First-principles data

According to r2SCAN, the (11-22) surface of Zr2Co3Ga (space group P63/mmc) has a workfunction of 4.06 eV. According to PBEsol, chromium gallium carbide MAX phase (10-12) has a workfunction of 4.24 eV. According to r2SCAN, Ta5V (131) (space group Cmmm, No. 65) has a workfunction of 4.73 eV. According to r2SCAN, Ta5Ga3 (301) (space group I4/mcm, No. 140) has a workfunction of 4.24 eV. According to r2SCAN, arsenopyrite-type rhodium diantimonide (001) has a workfunction of 4.63 eV. According to r2SCAN, Mg5Pd2 (0001) (space group P63/mmc, No. 194) has a workfunction of 3.37 eV. According to r2SCAN, Tb3Ga8 (10-7) (space group C2/m, No. 12) has a workfunction of 4.12 eV. According to r²SCAN+rVV10, NdAl2Ge2 (10-13) (space group P-3m1, No. 164) has a workfunction of 4.16 eV. At the r2SCAN level, La2Pd6H (211) (space group Fm-3m, No. 225) shows a workfunction of 3.37 eV. At the r2SCAN level, Hf5Sn3 (0001) (space group P63/mcm, No. 193) shows a workfunction of 3.42 eV. According to r2SCAN, NaBa3O (010) (space group Amm2, No. 38) has a workfunction of 2.28 eV. At the r²SCAN+rVV10 level, MnSn4 (112) (space group I4/mmm, No. 139) shows a workfunction of 4.20 eV. According to r2SCAN, the (111) surface of Rb2Au4Cd5 (space group Fmmm) has a workfunction of 3.05 eV. According to r²SCAN+rVV10, Ti2ReHg (111) (space group Fm-3m, No. 225) has a workfunction of 3.97 eV. According to r2SCAN, Hf3ZnSi3 (001) (space group C2/m, No. 12) has a workfunction of 4.84 eV. At the PBEsol level, C54-titanium disilicide (131) shows a workfunction of 4.18 eV. In the lab, TiSi2 (Fddd) shows a work function of 3.95 eV. According to r²SCAN+rVV10, barium monosilicide (010) (space group Cmcm, No. 63) has a workfunction of 1.74 eV. At the r2SCAN level, the (001) surface of Y3Au4Ga7 (space group C2/m) shows a workfunction of 4.24 eV. At the r2SCAN level, Nb3Al2N (211) (space group P4132, No. 213) shows a workfunction of 3.71 eV. According to r2SCAN, Ni3Sn2 (101) (space group Pnma, No. 62) (ISPIN = 1) has a workfunction of 4.65 eV. According to r2SCAN, RuRh4 (01-15) (space group R-3m, No. 166) has a workfunction of 5.09 eV. According to r2SCAN, Ti3Ni4Zn (01-15) (space group R-3m, No. 166) has a workfunction of 3.76 eV. At the r2SCAN level, Mg2ZrIn3 (103) (space group P4/mmm, No. 123) shows a workfunction of 3.96 eV. At the r²SCAN+rVV10 level, Ta8Ir (0001) (space group R-3, No. 148) shows a workfunction of 3.86 eV. According to r2SCAN, the (010) surface of CaRh2Si (space group Pnma) has a workfunction of 3.51 eV. According to r2SCAN, Ti5BSb3 (0001) (space group P63/mcm, No. 193) has a workfunction of 3.41 eV. At the r2SCAN level, the (210) surface of NbRhGe (space group Pnma) shows a workfunction of 4.59 eV. According to r2SCAN, Rh3Te2 (110) (space group Cmcm, No. 63) has a workfunction of 4.67 eV. At the r2SCAN level, La3CoZn (10-2) (space group P21/m, No. 11) shows a workfunction of 2.44 eV. At the r2SCAN level, Mn3As (130) (space group Cmcm, No. 63) shows a workfunction of 4.20 eV. At the r2SCAN level, Fe3Co4Ga (112) (space group P4/mmm, No. 123) shows a workfunction of 4.82 eV. At the r2SCAN level, antiperovskite Y3AlC (110) shows a workfunction of 2.30 eV.